First-principles data

## ZnSnP2 [#26], neutral Zn vacancy
DFT (r2SCAN) results
total magnetic moment difference (cell with one vacancy minus perfect cell): 0.00 μB

## Ag2TeO4 [#227], neutral O vacancy
DFT (r2SCAN) results
total magnetic moment difference (cell with one vacancy minus perfect cell): 0.00 μB